According to PBEsol, the (010) surface of CrCoP in Pnma (7.0 Å film) has an average nearest-neighbor distance ⟨dNN⟩ of 2.216 Å, a film thickness t from the outermost nuclear positions of 5.399 Å and a min. internuclear distance of 2.133 Å.
At the PET-MAD-S 1.6 (machine-learned potential) level, the (100) surface of Fr2MgF4 in I4/mmm (8.4 Å film) shows a γ_surf of 0.3 J/m².